Simulation summary

With r2SCAN, we obtain for Ca3Ga5 (space group Cmcm) a PDOS(EF) of calcium 3d orbitals per eV per atom of Ca of 0.21, a PDOS(EF) of gallium 4s orbitals per eV per atom of Ga of 0.024 and a PDOS(EF) of gallium 4p orbitals per eV per atom of Ga of 0.21.
With HSE06, we obtain for radium nickel nitride (Ra2NiN2) (space group I4/mmm) a calculated bandgap of 1.9 eV.